First-principles data

Crystal & Space group & Functional & Remark & Formation energy [eV per atom] \\
\hline
orthorhombic CdLaY & Cmcm & PET-MAD-S 1.6 (machine-learned potential) & - & -0.24 \\
V2Pt3Pd & Pmm2 & OFR2 & - & -0.52 \\
hexagonal NbNi₆Si & P-6m2 & SevenNet-l3i5 (machine-learned potential) & - & -0.29 \\
rhombohedral ordered Ge₀.₆Sn₀.₄Se₀.₈Te₀.₂ & R3m & vdW-DF3-opt2 & doubtful: it includes the strain energy of another functional's geometry & -0.30 \\
Bi2SO6 & C2/c & GGA-PBEsol & - & -1.46 \\
Cd4HgSeTe4 & I-4m2 & DFT-LDA & - & -0.34 \\
monoclinic WTiSn₂S₈ & C2/m & AM05 & doubtful: it includes the strain energy of another functional's geometry & -0.55 \\
monoclinic ordered HfTe₀.₅Se₁.₅ & Cm & GGA-PBEsol & doubtful: it includes the strain energy of another functional's geometry & -1.19 \\
orthorhombic LuCN₂F & Cmcm & r2SCAN meta-GGA & - & -1.86 \\
rhombohedral ordered In₀.₅Ga₀.₅Te & R-3m & r2SCAN meta-GGA & - & -0.30 \\
KRbS & P63/mmc & MACE-MPA-0 (machine-learned potential) & - & -0.92 \\
triclinic ordered HfCl₂I₁.₅Br₀.₅ & P1 & PET-OMat-S+D3(BJ) (machine-learned potential) & - & -1.74 \\
trigonal GeSnO & P3m1 & r2SCAN+rVV10 & - & -0.40 \\
rhombohedral Zn₃InGaO₆ & R3m & r2SCAN meta-GGA & - & -1.79 \\
tetragonal BaPbSe₂ & P4/mmm & r2SCAN meta-GGA & - & -1.51 \\
tetragonal Cs₂ZnSiTe₄ & I-42m & HSE06 hybrid DFT & - & -0.73 \\
Ta2WCO2 & Amm2 & HSE06 hybrid DFT & doubtful: it includes the strain energy of another functional's geometry & -0.87 \\
orthorhombic Hf₃Ti₃Mo₂WCu₃ & Imm2 & r2SCAN+rVV10+SOC & doubtful: it includes the strain energy of another functional's geometry & -0.04 \\
monoclinic ZrWS₄ & P2/m & vdW-DF3-opt2 & doubtful: it includes the strain energy of another functional's geometry & -1.15 \\
cubic BaSrSi & F-43m & HSE06 hybrid DFT & - & -0.36 \\
Hf4InAl & P-6m2 & GGA-PBEsol & - & -0.20 \\
tetragonal ordered Y₃ZnAl₀.₅In₁.₅ & I4mm & DFT-LDA & doubtful: it includes the strain energy of another functional's geometry & -0.48 \\
tetragonal ordered Cd₀.₆Zn₀.₄Te & I-4m2 & PET-OMAD-S (machine-learned potential) & - & -0.38 \\
orthorhombic Au₃Sn & Pmmn & r2SCAN meta-GGA & - & -0.01 \\